{"compound": "SiCl(CH₃)₃ + SiH₄ → CH₃Si(CH₃)₂SiH₃ + HCl (silylation, gas phase)", "method": "ωB97M-V//ωB97X-D3(BJ)", "remark": "not checked against measurements", "298 K activation enthalpy for the singlet channel measured from the separated-reactant asymptote [kJ mol⁻¹]": 248.9}
{"compound": "the gas-phase reaction TeHCl → Te + HCl", "method": "r2SCAN-D4//PBE0-D3(BJ)", "remark": "not checked against measurements; the products need a change of spin", "Δ‡H at 298 K (one step) [kJ mol⁻¹]": 146.7}
{"compound": "gas-phase reaction WCp2H2 + HF → WCp2HF + H2", "method": "ωB97M(2)//PBE0-D3(BJ)", "remark": "not checked against measurements; the barrier from the reactants' complex may be much higher", "ΔH‡ (298 K), one step, relative to separated reactants [kJ mol⁻¹]": 172.0}
{"compound": "gas-phase reaction InMe2(OiPr) → InHMe2 + Me2CO", "method": "ωB97M(2)//PBE0-D3(BJ)", "remark": "not checked against measurements", "Δ‡H at 298 K (one step) [kJ mol⁻¹]": 101.7}
{"compound": "the gas-phase reaction Al(CH3CH(CH3)O)(CH3)2 + Si(OCH3)(OSiH3)3 → Al(OSi(OSiH3)3)(CH3)2 + CH3CH(CH3)OCH3", "system": "second reactant: a molecular model of a methoxy group; surface modeled: silica", "method": "PBE0-D3(BJ)//ωB97X-D3(BJ)", "remark": "not checked against measurements", "298 K activation enthalpy for the singlet channel measured from the separated-reactant asymptote [kJ mol⁻¹]": 115.9}
{"compound": "gas-phase addition pathway from MoO₂I₂ + H₂ to MoH(O)(OH)I₂", "method": "r2SCAN-D4//ωB97X-D3(BJ)", "remark": "not checked against measurements", "298 K activation enthalpy for the singlet channel measured from the separated-reactant asymptote [kJ mol⁻¹]": 168.1}
{"compound": "gas-phase reaction Al(iPr-amd)Cl2 → Al(CH3)Cl2 + CH3CH(CH3)NCNCH(CH3)CH3", "system": "iPr-amd: N,N'-diisopropylacetamidinate", "method": "r2SCAN-D4//PBE0-D3(BJ)", "remark": "the same calculation in ωB97M-V missed its lab check on main-group barriers; the saddle lies below the separated products; a bond opens before this saddle, over an unknown barrier", "one-step enthalpy of activation, 298 K [kJ mol⁻¹]": 232.0}
{"compound": "gas-phase reaction Pt(MeCp)Me3 + NH3 → Pt(MeCp)Me2(NH2) + CH4", "method": "r2SCAN-D4//PBE0-D3(BJ)", "remark": "not checked against measurements; the barrier from the reactants' complex may be much higher", "ΔH‡ (298 K), one step, relative to separated reactants [kJ mol⁻¹]": 168.6}
{"compound": "gas-phase reaction Nb(OEt)5 + NH3 → Nb(NH2)(OEt)4 + EtOH", "method": "ωB97M-V//PBE0-D3(BJ)", "remark": "not checked against measurements; the saddle lies below the separated products; the barrier from the reactants' complex may be much higher", "ΔH‡ (298 K), one step, relative to separated reactants [kJ mol⁻¹]": 17.5, "Gibbs free energy of activation at 298 K and 1 bar (one step, relative to separated reactants) [kJ mol⁻¹]": 67, "Gibbs free energy of activation at 500 K and 1 bar (one step, relative to separated reactants) [kJ mol⁻¹]": 100, "Gibbs free energy of activation at 700 K and 1 bar (one step, relative to separated reactants) [kJ mol⁻¹]": 133}
{"compound": "gas-phase reaction AlH2Et → AlH3 + C2H4", "method": "ωB97M-V//PBE0-D3(BJ)", "remark": "this method missed its lab check; the saddle lies below the separated products", "Δ‡H at 298 K (one step) [kJ mol⁻¹]": 119.1, "Gibbs free energy of activation at 298 K and 1 bar (one step) [kJ mol⁻¹]": 126, "Gibbs free energy of activation at 500 K and 1 bar (one step) [kJ mol⁻¹]": 129, "Gibbs free energy of activation at 700 K and 1 bar (one step) [kJ mol⁻¹]": 133}
{"compound": "gas-phase reaction Ge(OtBu)4 + HF → GeF(OtBu)3 + tBuOH", "method": "ωB97M(2)//PBE0-D3(BJ)", "remark": "not checked against measurements; the barrier from the reactants' complex may be much higher", "ΔH‡ (298 K), one step, relative to separated reactants [kJ mol⁻¹]": 43.0}
{"compound": "oxidative addition MoI₄(g) + HCl(g) → MoHClI₄(g)", "method": "ωB97M-V//ωB97X-D3(BJ)", "remark": "this method missed its lab check on activation energies", "298 K activation enthalpy for the singlet channel measured from the separated-reactant asymptote [kJ mol⁻¹]": 149.5}